{"compound": "clean AlN(000-1) with a 2×2 Al-adatom reconstruction", "system": "reaction Al(CH3)3(g) → Al(CH3)2* + CH3* (dissociative adsorption; Al(CH3)2 goes to the N rest atom and CH3 to the Al adatom) at an adatom and the nearest rest atom (bare Al and bare N), in-plane supercell area 1.00 nm²", "method": "r²SCAN+rVV10", "Bader charge of the reacting N atom at the transition state [e]": -2.51, "Bader charge of the reacting C atom at the transition state [e]": -0.99}